DFT results

r2SCAN meta-GGA predicts that the (110) surface of monoclinic BaTiV<sub>2</sub>O<sub>8</sub> in #12 (t<sub>film</sub> = 4.7 Å) has an electron affinity χ of 4.90 eV.
PET-OMat-S (machine-learned potential) gives S substituting for Se in rock-salt MgSe in Fm-3m (1 in 27) a substitution energy of -0.30 eV.
r2SCAN+rVV10 predicts that a Nb-for-Sb substitution (Nb<sub>Sb</sub>) in rhombohedral SnSb<sub>2</sub>Te<sub>4</sub> in #166 (on 1 of 8 sublattice sites) has a unit cell dimension a of 4.327 Å, a unit-cell edge length c of 41.59 Å, an average of the 6 shortest interatomic distances from the doping site of 2.894 Å and an atomic volume change ΔΩ/Ω<sub>0</sub> of -1.454 %.
MS2 gives the (100) surface of orthorhombic GaAl<sub>2</sub>As<sub>3</sub> in #31 (t<sub>film</sub> = 12.1 Å) an IP of 5.46 eV.